* Mn<sub>2</sub>ReFeB<sub>4</sub> (space group No. 6): r2SCAN mean bond length at the Mn site for 7-fold coordination 2.237 Å, mean bond length at the Re site for 7-fold coordination 2.253 Å